marcasite-type RuAs2 in Pnnm, at 8 GPa by DFT (r2SCAN) → calculated direct band gap 1.001 eV
Re₃Te₂Se₂Br, sheet, +1.5% biaxial strain in its plane by LDA (VWN) → calculated direct band gap 1.094 eV
CsKBrI in P4mm, +2% biaxial strain in the (100) plane by HSE06@PBE → calculated direct band gap 4.938 eV
LaBiAl₂O₆ in I4̄2m, -1% uniaxial strain along [001] by DFT-PBE → calculated direct band gap 2.427 eV